the 180° ferroelectric domain wall parallel to (010) in the polar orthorhombic (Pca2_1) phase of ZrO2 (Pbca-like wall (tetragonal pattern reversed, polar layers in register), -3% biaxial strain across the polar axis) was studied in r2SCAN meta-GGA (remark: not checked against measurements), where its wall energy equals -72.2 mJ/m², its barrier for the whole wall to move one step (with oxygen staying in its cation tetrahedron) equals 355.8 mJ/m² and its change in polarization across the wall (with oxygen staying in its cation tetrahedron) equals 125.6 μC/cm².